Calculated properties

Fm-3m PbSe(100) on Pmn21 Cu2MgSiS4(010) by r²SCAN+rVV10 => work of separation 0.382 J m⁻², shortest interfacial contact distance 2.46 Å, interface dipole -0.525 eV
Pnnm CuSe2(101) on I4/mmm NbPd3(001) by r²SCAN+rVV10 => work of separation 3.20 J m⁻², shortest interfacial contact distance 2.43 Å, work function of CuSe$_{2}$ minus that of NbPd$_{3}$ 0.424 eV
Pmmn CuTe(001)/Cmcm CsCuO(110) interface by r²SCAN+rVV10 (remark: this method failed a lab check: work of separation) => work of separation 0.379 J m⁻²
Im-3m Ta(110)/P4/nmm LaOCl(001) interface by r²SCAN+rVV10 (remark: this method failed a lab check: work of separation) => work of separation 0.688 J m⁻²
Pm-3m SrTl(110)/P-3m1 BaMg$_{2}$As$_{2}$(0001) interface by r²SCAN+rVV10 (remark: this method failed a lab check: work of separation) => work of separation 0.952 J m⁻²
In$_{2}$O$_{3}$(110) (bixbyite structure)–Cr(110) interface by r²SCAN+rVV10 (remark: this method failed a lab check: a work of adhesion's change between two substrates) => work of separation 2.97 J m⁻², work of adhesion W$_{ad}$ (at most 2γ_metal) 2.97 J m⁻², θ$_{c}$ 93.0 deg
Immm RbO(011)/P6$_{3}$/mmc MoSe$_{2}$(0001) interface by r²SCAN+rVV10 => work of separation 0.324 J m⁻², shortest interfacial contact distance 3.39 Å, interface dipole -2.47 eV
P4$_{2}$/nmc Zn$_{3}$P$_{2}$(100)/Pm-3m BaSnO$_{3}$(110) interface, lattice match 2 by r²SCAN+rVV10 => work of separation 1.68 J m⁻², shortest interfacial contact distance 1.87 Å, interface dipole 0.507 eV
Fm-3m Al(111)/P6$_{3}$/mmc V$_{2}$GaC(0001) interface by r²SCAN+rVV10 => work of separation 3.98 J m⁻², shortest interfacial contact distance 2.50 Å, work function of Al minus that of V$_{2}$GaC -0.766 eV
SrO-ended SrTiO$_{3}$(001) (cubic perovskite structure)–In(101) interface by r²SCAN+rVV10 (remark: this method failed a lab check: a work of adhesion's change between two substrates) => work of separation 0.650 J m⁻², work of adhesion W$_{ad}$ (at most 2γ_metal) 0.652 J m⁻², θ$_{c}$ 74.8 deg
Fm-3m Pt(111)/P-4m2 InGaAs$_{2}$(100) [zincblende (110)] interface by r²SCAN+rVV10 (remark: this method failed a lab check: work of separation) => work of separation 2.42 J m⁻²
P2$_{1}$/m Ir$_{4}$Si$_{5}$(001)/I-42m Cu$_{2}$CdSiTe$_{4}$(103) interface, lattice match 2 by r²SCAN+rVV10 (remark: this method failed a lab check: work of separation) => work of separation 1.44 J m⁻²
P21/c Sr2B2O5(101) on P21/c TaON(100) by r²SCAN+rVV10 => work of separation 0.445 J m⁻², shortest interfacial contact distance 2.57 Å, interface dipole -1.49 eV
Pnma PtSi(011)/Fm-3m Au(111) interface by r²SCAN+rVV10 => work of separation 2.32 J m⁻², shortest interfacial contact distance 2.38 Å, work function of PtSi minus that of Au -0.130 eV
I4/mmm Ca$_{4}$Sb$_{2}$O(001)/P4$_{2}$/mnm SnO$_{2}$(110) interface by r²SCAN+rVV10 => work of separation 1.11 J m⁻², shortest interfacial contact distance 2.24 Å, interface dipole -1.42 eV
R-3m RbNdSe2(10-14) on I41/amd HfSiO4(101) by r²SCAN+rVV10 => work of separation 1.03 J m⁻², shortest interfacial contact distance 2.34 Å, interface dipole 0.676 eV
Im-3m Na(100)/Im-3m Nb(100) interface by r²SCAN+rVV10 => work of separation 1.03 J m⁻², shortest interfacial contact distance 3.25 Å, work function of Na minus that of Nb -0.950 eV
Pnnm CuSe$_{2}$(010)/P6$_{3}$/mmc Nb$_{2}$GaC(0001) interface by r²SCAN+rVV10 => work of separation 3.93 J m⁻², shortest interfacial contact distance 2.52 Å, work function of CuSe$_{2}$ minus that of Nb$_{2}$GaC 0.470 eV
Fm-3m Rb$_{2}$S(111)/P-3m1 Ge$_{2}$Sb$_{2}$Te$_{5}$(0001) interface by r²SCAN+rVV10 => work of separation 0.216 J m⁻², shortest interfacial contact distance 3.55 Å, interface dipole -1.25 eV
P4$_{2}$/mnm GeO$_{2}$(101)/Pmc2$_{1}$ AlInN$_{2}$(010) [wurtzite (10-10)] interface, lattice match 3 by r²SCAN+rVV10 => work of separation 1.19 J m⁻², shortest interfacial contact distance 1.98 Å, interface dipole 1.25 eV
Fm-3m Cu(110) on P-4m2 InGaP2(100) [zincblende (110)], fit 2 by r²SCAN+rVV10 (remark: this method failed a lab check: work of separation) => work of separation 1.81 J m⁻²
Pnma NiSi(001)/Fdd2 Ba$_{3}$P$_{4}$(010) interface, lattice match 2 by r²SCAN+rVV10 (remark: this method failed a lab check: work of separation) => work of separation 1.22 J m⁻²
P-6m2 TaN(11-20)/P-3m1 PtSe$_{2}$(0001) interface by r²SCAN+rVV10 => work of separation 1.58 J m⁻², shortest interfacial contact distance 2.54 Å, work function of TaN minus that of PtSe$_{2}$ -0.308 eV
F-43m GaP(111)A/R-3 BiI$_{3}$(0001) interface, lattice match 2 by r²SCAN+rVV10 => work of separation 0.525 J m⁻², shortest interfacial contact distance 2.53 Å, interface dipole -0.433 eV